Simulation summary

formula  symmetry  case  theory  result
Hf4 Hg1 Pt4 Zn3  P-1, #2  -  MACE-MPA-0 (machine-learned potential)  formation energy from the elements -0.79 eV/atom
Pt1 Ru2 W1  P4/mmm, #123  -  PBEsol  intrinsic resistivity at 300 K 10.4 uOhm cm
Ga2 Ge1 Mg1 N4  I-42m, #121  using the MgAl2GeN4 cell parameters  LDA  calculated minimum vertical band gap 2.502 eV
Mo1 S4 V1  Pm, #6  using the ZrMoS4 cell parameters  SCAN+rVV10  average DOS within approximately ±0.2 eV of the Fermi level 0.453 states/eV per atom